DFT results

When a surface Si atom (bonded to 3 Si, and to C of the adsorbate; 1.7 Å below the adsorbate-free surface's top heavy atom) beside reacted CO (turned into CH2NO (with NH2 from the slab, on Si)) on Si(100)-(2×1):H,NH2 with one of each on every dimer and all NH2 along the same edge of the row (surface coverage 0.85 nm⁻²) is calculated with r²SCAN ΔSCF on r²SCAN+rVV10 geometries (remark: other products may be lower), the core-level Si 2p3/2 binding energy (from the vacuum level of the adsorbate-free surface, calibrated to one measured line) is 103.57 eV, the core-level Si 2p3/2 binding-energy shift (relative to the substrate's own line) is 0.33 eV, the initial-state part of the Si 2p3/2 shift (relative to the substrate's own line) is 0.13 eV and the final-state (screening) part of the Si 2p3/2 shift (relative to the substrate's own line) is 0.20 eV.
When a surface Si atom (bonded to 4 O, and to O of the adsorbate; 1.1 Å below the adsorbate-free surface's top heavy atom; one of 2 alike) beside intact adsorbed Hf(OMe)4 on dried amorphous SiO2, with strained, exposed Si and 1.4 free OH per nm² (coverage 0.69 per nm²) is calculated with r²SCAN ΔSCF on r²SCAN+rVV10 geometries (remark: its lab check passed, but had no case like this; one small patch, and a learned potential made the glass; the surface is metastable, as it has a lower form; at best metastable, as a reacted form is lower), the core-level Si 2p3/2 binding energy (from the vacuum level of the adsorbate-free surface, calibrated to one measured line) is 109.17 eV, the core-level Si 2p3/2 binding-energy shift (relative to the substrate's own line) is 0.36 eV, the initial-state part of the Si 2p3/2 shift (relative to the substrate's own line) is 0.61 eV and the final-state (screening) part of the Si 2p3/2 shift (relative to the substrate's own line) is -0.25 eV.
When a surface Si atom (bonded to 4 Ni, and to O of the adsorbate; 0.1 Å above the adsorbate-free surface's top heavy atom; one of 2 alike) beside reacted O2 (split into 2 × O (on Si)) on bare NiSi(010), in the setting Pnma, whose b is the shortest axis (coverage 0.89 per nm²) is calculated with r²SCAN ΔSCF on r²SCAN+rVV10 geometries (remark: its lab check passed, but had no case like this; the thin slab distorts; the surface is metastable, as it has a lower form; other products may be lower), the core-level Si 2p3/2 binding energy (from the Fermi level, calibrated to one measured line) is 99.77 eV, the core-level Si 2p3/2 binding-energy shift (relative to the substrate's own line) is 0.20 eV, the initial-state part of the Si 2p3/2 shift (relative to the substrate's own line) is 0.22 eV and the final-state (screening) part of the Si 2p3/2 shift (relative to the substrate's own line) is -0.02 eV.
When a Si atom (bonded to 4 O, and to O of the surface) of intact adsorbed Si(OEt)4 on amorphous HfO2 with 6.7 OH groups/nm² (surface coverage 0.84 nm⁻²) is calculated with PBEsol ΔSCF on r²SCAN+rVV10 geometries (remark: its lab check passed, but had no case like this; one small patch, and a learned potential made the glass; a bond of the surface opens), the core-level Si 2p3/2 binding energy (from the vacuum level of the adsorbate-free surface, calibrated to one measured line) is 107.31 eV.
When a surface Si atom (bonded to 3 N, and to C of the adsorbate; 0.3 Å below the adsorbate-free surface's top heavy atom; one of 2 alike) beside intact adsorbed AlMe3 on bare β-Si3N4(0001) (coverage 0.67 per nm²) is calculated with PBEsol ΔSCF on r²SCAN+rVV10 geometries (remark: its lab check passed, but had no case like this; the surface is metastable, as it has a lower form; at best metastable, as a reacted form is lower), the core-level Si 2p3/2 binding energy (from the vacuum level of the adsorbate-free surface, calibrated to one measured line) is 106.65 eV and the core-level Si 2p3/2 binding-energy shift (relative to the substrate's own line) is -0.08 eV.
We ran RPBE ΔSCF on r²SCAN+rVV10 geometries on a surface Si atom (bonded to 3 Co and Si, and to Co of the adsorbate; 0.1 Å above the adsorbate-free surface's top heavy atom) beside reacted Co(CO)3(NO) (split into C2CoNO3 (on Co and Si) and CO (on Co)) on clean CoSi2(111) surface with Si–Co–Si trilayer termination (surface coverage 0.91 nm⁻²) (remark: its lab check passed, but had no case like this; other products may be lower) and found that its core-level Si 2p3/2 binding energy (from the Fermi level, calibrated to one measured line) is 99.20 eV and its core-level Si 2p3/2 binding-energy shift (relative to the substrate's own line) is -0.30 eV.
We ran r²SCAN ΔSCF on r²SCAN+rVV10 geometries on a Si atom (in C2H6ClSi; bonded to 2 C and Cl, and to 3 Cu of the surface) of reacted SiMe2Cl2 (split into C2H6ClSi (on Cu) and Cl (on Cu)) on bare Cu(111) surface (surface coverage 1.14 nm⁻²) (remark: its lab check passed, but had no case like this; other products may be lower) and found that its core-level Si 2p3/2 binding energy (from the Fermi level, calibrated to one measured line) is 100.34 eV.
When a surface Si atom (bonded to 3 Si and 3 Ti, and to O and Ru of the adsorbate; 0.3 Å below the adsorbate-free surface's top heavy atom) beside reacted RuO4 (split into O3Ru (on Si and Ti) and O (on Si and Ti)) on clean C54-TiSi2(001) slab (surface coverage 0.64 nm⁻²) is calculated with r²SCAN ΔSCF on r²SCAN+rVV10 geometries (remark: its lab check passed, but had no case like this; the thin slab distorts; the surface is metastable, as it has a lower form; other products may be lower), the core-level Si 2p3/2 binding energy (from the Fermi level, calibrated to one measured line) is 99.96 eV, the core-level Si 2p3/2 binding-energy shift (relative to the substrate's own line) is 0.99 eV, the initial-state part of the Si 2p3/2 shift (relative to the substrate's own line) is 0.71 eV and the final-state (screening) part of the Si 2p3/2 shift (relative to the substrate's own line) is 0.28 eV.
When a Si atom (in H9NSi3; bonded to 2 H and N, and to O of the surface) of reacted trisilylamine (rearranged) on MgO(100) (clean surface) (surface coverage 0.71 nm⁻²) is calculated with r²SCAN ΔSCF on r²SCAN+rVV10 geometries (remark: its lab check passed, but had no case like this; other products may be lower), the core-level Si 2p3/2 binding energy (from the vacuum level of the adsorbate-free surface, calibrated to one measured line) is 105.69 eV.